Simulation summary

r2SCAN run on triclinic Li2MgW2O8 (space group P-1) finished: oxidation potential vs. Li metal = 3.88 V, reduction potential vs. Li = 1.81 V, Li capacity of the first oxidation step = 50 mAh/g, Q_red (first step, Li uptake) = 181 mAh/g